Computed values

Br₄Cl₂Pb₃ (space group P3̄m1) was studied in HSE12s, where its onset of strong absorption (10 per μm) equals 4.497 eV, its reflectance at 589 nm equals 14.35 %, its refractive index at 589 nm equals 2.220, its extinction coefficient at 589 nm equals 0.000, its refractive index at 193 nm equals 2.420 and its extinction coefficient at 193 nm equals 2.417.

GeHf₃O₈ (space group I4̄2m) (on the lattice of Hf3SiO8) was studied in hybrid DFT (HSE06), where its elastic constant C33 equals 385.4 GPa, its elastic constant C44 equals 26.30 GPa, its Poisson's ratio (Hill average) equals 0.381, its longitudinal speed of sound in a polycrystal equals 5.913 km/s, its transverse speed of sound in a polycrystal equals 2.591 km/s and its elastic Debye temperature equals 397.2 K.